Simulation summary

At the TASK level, oxygen vacancy with incorporated hydrogen near the interface between amorphous HfO2 and the amorphous SiO2 beneath it (a-HfO2 side of interface 1, d = 2.7 Å) (remark: one site in one model; a metastable level in HSE06; the same calculation in HSE06 missed its lab check) shows a +1/0 trap level above the valence band edge of amorphous HfO2 of 4.29 eV.